DFT results

Sr3ZrTiRuO9 (P3m1) was studied in r2SCAN meta-GGA (remark: doubtful: the cell and its end members may not have kept one structure), where its energy of mixing from Sr3Ti2RuO9 and Sr3Zr2RuO9 in the P-3m1 structure equals 1.354 meV/atom.